DFT results

* AlH3(N(CH3)3) adsorbed on Al/Ni-terminated NiAl(110) precovered with 2.4 acac per nm², 1.64 nm² cell, acac: acetylacetonate: optB88-vdW//rev-vdW-DF2 (remark: the same calculation in rev-vdW-DF2 missed its lab check on clean surfaces; the clean surface's cell may differ in width) coverage-induced change in adsorption energy from the clean surface (positive if weaker) 0.05 eV
* Ru(EtCp)(dmpd) adsorbed on Ru(0001) precovered with 7.5 NH per nm², 1.59 nm² cell, dmpd: 2,4-dimethylpentadienyl: rev-vdW-DF2 (remark: this method missed its lab check on clean surfaces; it binds differently on the clean surface) coverage-induced change in adsorption energy from the clean surface (positive if weaker) 0.66 eV
* Al(CH3)3 adsorbed on Al-terminated θ-CuAl2(001) precovered with 1.6 acac per nm², 1.83 nm² cell, acac: acetylacetonate: rev-vdW-DF2 (remark: this method missed its lab check on clean surfaces; the surface itself rearranges; the clean surface's cell may differ in width; it binds differently on the clean surface) coverage-induced change in adsorption energy from the clean surface (positive if weaker) -0.06 eV
* adsorbed HCOOH on Rh(111) (cyclopentadienyl precoverage 1.9 nm⁻²), in-plane cell area 1.57 nm²: RPBE//rev-vdW-DF2 (remark: the same calculation in rev-vdW-DF2 missed its lab check on clean surfaces; an adsorbed state may be short-lived; the clean surface's cell may differ in width) coverage-induced change in adsorption energy from the clean surface (positive if weaker) 0.16 eV
* atomic Cl adsorbed on Si-terminated CoSi2(111) precovered with 2.0 Co(Cp) per nm², 1.49 nm² cell: r2SCAN+rVV10//rev-vdW-DF2 (remark: the same calculation in rev-vdW-DF2 missed its lab check on clean surfaces; the clean surface's cell may differ in width) coverage-induced change in adsorption energy from the clean surface (positive if weaker) -0.32 eV
* NH2 adsorbed on Mo(110) precovered with 2.3 (Cp) per nm², 1.75 nm² cell: optB88-vdW//rev-vdW-DF2 (remark: the same calculation in rev-vdW-DF2 missed its lab check on clean surfaces; the clean surface's cell may differ in width) coverage-induced change in adsorption energy from the clean surface (positive if weaker) 0.12 eV
* atomic H adsorbed on Ir(111) precovered with 15.5 Si per nm², 1.61 nm² cell: rev-vdW-DF2 (remark: this method missed its lab check on clean surfaces; the clean surface's cell may differ in width) coverage-induced change in adsorption energy from the clean surface (positive if weaker) 0.47 eV
* SiH4 adsorbed on Ni/Si-terminated NiSi(111) precovered with 0.6 iPr-dad per nm², 1.54 nm² cell, iPr-dad: 1,4-diisopropyl-1,4-diazabutadiene: r2SCAN+rVV10//rev-vdW-DF2 (remark: the same calculation in rev-vdW-DF2 missed its lab check on clean surfaces; the clean surface's cell may differ in width) coverage-induced change in adsorption energy from the clean surface (positive if weaker) -0.01 eV
* SiH₃Cl adsorbed on (112)-oriented, Si-terminated tetragonal MoSi₂ after prior adsorption of 19.4 Mo atoms/nm², in-plane cell area 1.24 nm²: RPBE//rev-vdW-DF2 (remark: the same calculation in rev-vdW-DF2 missed its lab check on clean surfaces; an adsorbed state may be short-lived; it may split as it lands; it binds differently on the clean surface) coverage-induced change in adsorption energy from the clean surface (positive if weaker) -0.44 eV